At the SOGGA level, Mn_Hf⁰ (14-fold site) in MnHf6As2 [P31m] (27-atom cell, μ_i = μ_i(pure element)) (remark: doubtful: it includes the strain energy of another functional's geometry) shows an energy of formation of 1.0 eV.
At the DFT (LDA) level, V_Ni⁰ in Ni3Sc2Si [P63/mmc] (36-atom cell, μ_i = μ_i(pure element)) (remark: doubtful: it includes the strain energy of another functional's geometry) shows an energy of formation of 2.7 eV.
According to optB88-vdW, V_Sr⁰ in BeSrSbH [P3m1] (72-atom cell, μ_i = μ_i(pure element)) (remark: doubtful: it includes the strain energy of another functional's geometry) has an energy of formation of 4.7 eV.
According to DFT-PBEsol, V_Ge⁰ (next to 6 Pd, 2 Ti and 1 W) in Pd3WTi2Ge3 [Amm2] (36-atom cell, μ_i = μ_i(pure element)) has an energy of formation of 1.6 eV.